First-principles data

With LDA, we obtain for YGa2N3 (#15) (cell parameters taken from YSc2N3) a calculated Eg^dir of 0.829 eV.

With HSE06@PBE, we obtain for GaAlAsSb (#160) (shear strain of +1.5% between the [1-100] and [11-20] directions) a calculated Eg^dir of 0.985 eV.

With PBE, we obtain for PbZn5SeTe5 (#156) a calculated Eg^dir of 0.257 eV.

With LAK, we obtain for a sheet of Sb2OS2 a calculated Eg^dir of 2.360 eV.